DFT results

Q: What does HSE06 hybrid DFT give for Co5Si (space group Cmmm) (remark: doubtful; without LO-TO splitting)?
A: The maximum zone-center phonon frequency (no LO-TO splitting) is 324 1/cm.

Q: What does GGA-PBEsol give for Ge2 Ru2 Y1 (space group I4/mmm) (on the lattice of CaRu2Ge2) (remark: without LO-TO splitting)?
A: The maximum zone-center phonon frequency (no LO-TO splitting) is 286 1/cm.

Task: estimate the r2SCAN meta-GGA result for Ca3 Cu2 Mg1 (space group P4/mmm) (-0.5% biaxial strain in the (100) plane) (remark: without LO-TO splitting).
Answer: maximum zone-center phonon frequency (no LO-TO splitting) 211 1/cm

Task: estimate the GGA-PBEsol result for Mg2Pb3S3Se2 (space group R-3m) (-2% biaxial strain in the (10-10) plane) (remark: without LO-TO splitting).
Answer: maximum zone-center phonon frequency (no LO-TO splitting) 299 1/cm

Q: What does r2SCAN meta-GGA give for magnesium silicon phosphide (space group Pna2_1) (remark: without LO-TO splitting)?
A: The maximum zone-center phonon frequency (no LO-TO splitting) is 499 1/cm.

Task: estimate the r2SCAN meta-GGA result for Hf1 N1 Y2 (space group Immm) (remark: without LO-TO splitting).
Answer: maximum zone-center phonon frequency (no LO-TO splitting) 464 1/cm

Task: estimate the PET-OMat-S (machine-learned potential) result for Sc2 Ta3 Zn1 (space group P4/mmm) (remark: without LO-TO splitting).
Answer: maximum zone-center phonon frequency (no LO-TO splitting) 194 1/cm

Task: estimate the HSEsol+SOC result for iridium monosilicide (space group P4/nmm) (remark: without LO-TO splitting).
Answer: maximum zone-center phonon frequency (no LO-TO splitting) 408 1/cm

Task: estimate the PET-OMat-S+D3(BJ) (machine-learned potential) result for arsenic(III) selenide (space group Pnma) (remark: without LO-TO splitting).
Answer: maximum zone-center phonon frequency (no LO-TO splitting) 262 1/cm

Task: estimate the PET-OMAD-S (machine-learned potential) result for C5 Nb1 W4 (space group Amm2) (remark: without LO-TO splitting).
Answer: maximum zone-center phonon frequency (no LO-TO splitting) 679 1/cm

Q: What does PBE0-1/3+SOC give for Ba2 Cl6 Mg1 (space group P-62m) (remark: without LO-TO splitting)?
A: The maximum zone-center phonon frequency (no LO-TO splitting) is 256 1/cm.

Q: What does r2SCAN meta-GGA give for As2 Si2 Ta1 V1 (space group P4mm) (remark: without LO-TO splitting)?
A: The maximum zone-center phonon frequency (no LO-TO splitting) is 450 1/cm.

Task: estimate the r2SCAN meta-GGA result for Al1 Lu1 N4 Sc2 (space group R3m) (remark: without LO-TO splitting).
Answer: maximum zone-center phonon frequency (no LO-TO splitting) 700 1/cm

Q: What does rVV10 give for PtSSe (space group R-3m) (remark: without LO-TO splitting)?
A: The maximum zone-center phonon frequency (no LO-TO splitting) is 310 1/cm.

Task: estimate the GGA-PBEsol result for K2NaLiZn2Te4 (space group C222) (remark: without LO-TO splitting).
Answer: maximum zone-center phonon frequency (no LO-TO splitting) 348 1/cm

Task: estimate the GGA-PBEsol result for Ca1 Ir1 Sn1 (space group P4/nmm) (at 4.5 GPa) (remark: without LO-TO splitting).
Answer: maximum zone-center phonon frequency (no LO-TO splitting) 227 1/cm